Calculated properties

formula  space group  system  experimental value  functional  remark  net magnetic moment μ [μB per atom]
cubic AlCuCoRu  F-43m  -  -  r²SCAN  -  0.51
hexagonal ReTiS2Se2  P-6m2  fixed WReS2Se2 cell  -  GGA-PBEsol  -  0.00
Ca3Ru2NiO9  Cmcm  -  -  PBE+U  -  0.00
tetragonal Co8MoNb2Ti  P-4m2  -  -  rev-vdW-DF2  -  0.24
CsCr3F10  Fm-3m  -  -  PBE+U  -  0.64
orthorhombic Ag2AuCo  Pmm2  alternating spin-up and spin-down (001) planes  -  LDA  -  0.00
cubic InNdSr2  Fm-3m  -  -  WC  -  1.15
Bi2RuFeO6  R3  +1% biaxial strain in the (0001) plane  -  HSE06  doubtful  0.40
Fe2RuNi2  R-3m  -  -  LDA  -  1.03
L10 NiFe  P4/mmm  +0.5% uniaxial strain along [100]  unstrained Fe0.5Ni0.5 (alloy, Fm-3m): saturation moment per atom 1.56 μB (single crystal, 300 K, disordered, volume magnetization)  TPSS  -  1.60
hexagonal MnCs2Ge3O9  P6_3/m  -  -  r²SCAN  -  0.00
tetragonal NiNd2O4  I4/mmm  -  -  PBEsol+U  not the ground state  0.96
trigonal Mn2PCl  P3m1  alternating spin-up and spin-down (11-20) planes  -  PW91  -  0.00
PtNi5  P2/m  +2.25% uniaxial strain along [010]  -  TPSS  -  0.61
Co3Cu3Ni2  Pmm2  on the lattice of Co3Pd3Ni2  -  GGA-PBEsol  -  0.75
MnNiSbI  P3m1  -  -  LDA  -  0.82
monoclinic cuprous chromite (CuCrO2)  C2/m  uniaxial strain ∥ [001]: +2.4%  -  GGA-PBEsol  -  0.00
orthorhombic MnNa2Cl4  Pbam  uniaxial strain ∥ [001]: +1.5%  -  GGA-PBE  -  0.71
trigonal Al3NiCo2  P-3m1  -  -  GGA-PBE  -  0.19
orthorhombic NiMn4P  Pccm  -  -  GGA-PBE  -  0.00
hexagonal MnK6O4  P6_3mc  -  -  GGA-PBEsol  -  0.45
tetragonal Sn7Eu2Li  P-4m2  -  -  PBE+U  -  0.00
trigonal HfWCrN3  P3m1  -  -  GGA-PBEsol  not the ground state  0.00
orthorhombic nickel oxide (NiO)  Cmce  fixed SnO cell  -  LDA  -  1.00
NdOBr  Cmme  -  -  GGA-PBEsol  -  0.00
rhombohedral ZnMnSe2  R3m  -  -  GGA-PBEsol  not the ground state  1.25
cubic InLi2Tm  Fm-3m  fixed TmAu2In cell  -  GGA-PBEsol  -  0.37
tetragonal NiBiO2S  P4mm  -  -  GGA-PBE  -  0.10
orthorhombic VInAg2F7  Imma  -  -  r²SCAN  -  0.25
Fe4STe3  Pmm2  -1% biaxial strain in the (100) plane  -  optB88-vdW  -  0.61
orthorhombic VW2N3  Immm  -  -  revPBE  not the ground state  0.31
orthorhombic WMnB2  Amm2  -  -  revPBE  -  0.50